According to r2SCAN molecular dynamics, the recoil ejection of Br from the surface of Br-terminated Si(100)-(2×1) (one Br per dimer atom) (T = 0 K, cell area A = 1.18 nm², E_recoil = 4.879 eV, outward and ⊥ surface, outermost Br bound to 1 surface Si, single trajectory) has a rise of the Br (at 16.14 fs) of 0.53 Å, a rise of the Br (at 34.81 fs) of 1.06 Å, a rise of the Br (at 53.45 fs) of 1.50 Å, a rise of the Br (at 81.28 fs) of 2.00 Å and a rise of the Br (at 121.02 fs) of 2.53 Å.